* Pb adatom on single-layer 1T-SnS2: r²SCAN+rVV10 distance to the nearest S atom (at its lowest site) 2.78 Å, height above the clean surface's outermost atom (at its lowest site) 1.24 Å, Bader charge (at its lowest site) 0.97 e, magnitude of its Hirshfeld spin moment (at its lowest site) 0.00 μB